First-principles data

Within r²SCAN, a neutral indium monovacancy (VIn) in antiperovskite InLa$_3$N [Pm$\bar{3}$m, no. 221] (40-atom host supercell, chemical potentials taken from the elemental phases) (remark: doubtful) is found to have a formation energy of 3.8 eV.

A neutral gallium monovacancy (VGa) in ordered In$_{0.25}$Ga$_{0.25}$Al$_{0.5}$N [P$\bar{4}$2c, no. 112] (32-atom host supercell, chemical potentials taken from the elemental phases) was studied in HSE (remark: doubtful: it includes the strain energy of another functional's geometry), where its formation energy equals 8.2 eV.

Within GGA-PBEsol, a neutral gallium monovacancy (VGa) in AlAu$_2$CaGa [P4/nmm, no. 129] (30-atom host supercell, chemical potentials taken from the elemental phases) (remark: doubtful) is found to have a formation energy of 1.4 eV.

A neutral Sc vacancy (next to 4 Au and 4 Pt) in Sc4PtAu3 [Pmmm] (32-atom cell, from the pure elements) was studied in SevenNet-0 (machine-learned potential), where its formation energy equals 0.9 eV.

Within GGA-PBEsol, a neutral Mn vacancy in Ti2Mn3Si [P63/mmc] (36-atom cell, from the pure elements) is found to have a formation energy of 2.5 eV.

A neutral Se vacancy (site 8 of 10) in Ta2Nb2MoSe10 [R3m] (45-atom cell, from the pure elements) was studied in PET-OMat-S (machine-learned potential) (remark: doubtful: it includes the strain energy of another functional's geometry), where its formation energy equals 2.7 eV.

The neutral potassium self-interstitial (K$_{i}$) in AuK$_2$Na$_3$O$_4$ [C2/m, no. 12] (30-atom host supercell, chemical potentials taken from the elemental phases) was studied in r2SCAN+D3(BJ)-ATM, where its formation energy equals 1.4 eV.

Within r²SCAN, a neutral gallium monovacancy (VGa) (site 1 of 3) in Al$_2$As$_7$Ga$_5$ [Imm2, no. 44] (28-atom host supercell, chemical potentials taken from the elemental phases) is found to have a formation energy of 3.8 eV.

Within r2SCAN+rVV10, a neutral Si vacancy (next to 4 Hf, 1 Si and 4 Ta) in Hf2Ta3Si4 [P21/c] (36-atom cell, from the pure elements) (remark: doubtful: it includes the strain energy of another functional's geometry) is found to have a formation energy of 2.7 eV.

A neutral copper-on-sulfur antisite (CuS) in BaCuLaS$_2$Se [Cmcm, no. 63] (36-atom host supercell, chemical potentials taken from the elemental phases) was studied in vdW-DF3-opt1 (remark: doubtful: it includes the strain energy of another functional's geometry), where its formation energy equals 5.0 eV.

A neutral N vacancy (site 1 of 2) in Ga4N3P [I-42m] (32-atom cell, from the pure elements) was studied in r²SCAN, where its formation energy equals 3.3 eV.

A neutral tantalum monovacancy (VTa) (site 3 of 5) in NbTa$_{11}$ [C2/m, no. 12] (tantalum-rich, 36 atoms/cell) was studied in HSE (remark: doubtful: it includes the strain energy of another functional's geometry), where its formation energy equals 3.2 eV.

Within DFT-LDA, a neutral indium-on-antimony antisite (InSb) (site 2 of 2) in ordered InAs$_{0.25}$Sb$_{0.75}$ [P$\bar{1}$, no. 2] (32-atom host supercell, chemical potentials taken from the elemental phases) (remark: doubtful: it includes the strain energy of another functional's geometry) is found to have a formation energy of -0.1 eV.

Within DFT-LDA, a neutral Sb interstitial in In4Ga2As3Sb3 [P3m1] (36-atom cell, from the pure elements) (remark: doubtful: it includes the strain energy of another functional's geometry) is found to have a formation energy of 1.3 eV.

Within r2SCAN+SOC, a neutral Sc-on-Ga antisite (site 2 of 3) in Sc4PdGa3 [Pmm2] (32-atom cell, from the pure elements) (remark: doubtful: it includes the strain energy of another functional's geometry) is found to have a formation energy of 1.9 eV.

A neutral copper monovacancy (VCu) in Au$_2$Cu$_2$Sn [P4/mbm, no. 127] (30-atom host supercell, chemical potentials taken from the elemental phases) was studied in r2SCAN+SOC (remark: doubtful: it includes the strain energy of another functional's geometry), where its formation energy equals 0.2 eV.